Task: estimate the DFT-r2SCAN result for a (102)-oriented AgThNTe surface in P4/nmm, #129.
Answer: surface energy γ 0.66 J/m^2

Task: estimate the DFT-r2SCAN result for a (100)-oriented HfTi₃Fe₂Pd₃Sn₄ surface in P4₂mc, #105.
Answer: surface energy γ 1.66 J/m^2

Task: estimate the r²SCAN+rVV10 result for a (112)-oriented Ti₂MnNiSi₂ surface in Pmn2₁, #31.
Answer: surface energy γ 2.41 J/m^2

Q: What does DFT-r2SCAN give for the (110) surface of FeB-type MnB in Pnma?
A: The surface energy γ is 2.82 J/m^2.